Calculated properties

When Nd6MnSi2S14 [P3] is calculated with DFT (PBE), the ΔH_f is -1.92 eV per atom.
When Mg2MoB6 [P6/mmm] is calculated with WC (remark: doubtful: it includes the strain energy of another functional's geometry), the ΔH_f is -0.28 eV per atom.
We ran DFT (PBE) on NaLiCu2O2 [Immm] (remark: doubtful: the cell isn't fully relaxed) and found that its ΔH_f is -1.03 eV per atom.
We ran DFT (PBEsol) on TlGaBi2 [P4/mmm] and found that its ΔH_f is 0.06 eV per atom.
When MoReS3Se [P3m1] is calculated with PBE+D3(BJ), the ΔH_f is -0.61 eV per atom.
When LaAgOS [P3m1] is calculated with r²SCAN+D3(BJ)-ATM, the ΔH_f is -1.95 eV per atom.
When ScZr2V [Pmm2] is calculated with DFT (PBEsol) (remark: doubtful: it includes the strain energy of another functional's geometry), the ΔH_f is 0.23 eV per atom.
We ran revTPSS on AlIn5PAs5 [Pm] (remark: doubtful: it includes the strain energy of another functional's geometry) and found that its ΔH_f is -0.21 eV per atom.
We ran DFT (PBE) on TiHfC2 [P3m1] (remark: doubtful: it includes the strain energy of another functional's geometry) and found that its ΔH_f is -0.63 eV per atom.
We ran DFT-LDA on WSnS4 [P-6m2] and found that its ΔH_f is -0.53 eV per atom.
When Sc3Al [P63/mmc] is calculated with DFT (PBEsol) (remark: doubtful: it includes the strain energy of another functional's geometry), the ΔH_f is -0.27 eV per atom.
We ran SevenNet-0 (machine-learned potential) on theta-tantalum(III) nitride [P-6m2] and found that its ΔH_f is -1.03 eV per atom. Experimentally, TaN (phase not stated) has a formation enthalpy of -1.26 eV/atom (298 K).